Formula; Space group; Case; Theory; Result
CuPt-ordered GaAs0.5Sb0.5; -; -; PET-MAD-S 1.6 (machine-learned potential); volume per atom 25.8 Å³ per atom
PbIn2Br2I2; C2/m; -; PBEsol; "transverse elastic wave velocity in the polycrystal 1.121 km s⁻¹; θ_D from elastic constants 112.5 K"
IBrCl2; P-1; at 8 GPa; r2SCAN+D4; volume per atom 24.2 Å³ per atom
Y4InAl2N7; R3m; -; HSE06; calculated direct gap E_g,dir 2.468 eV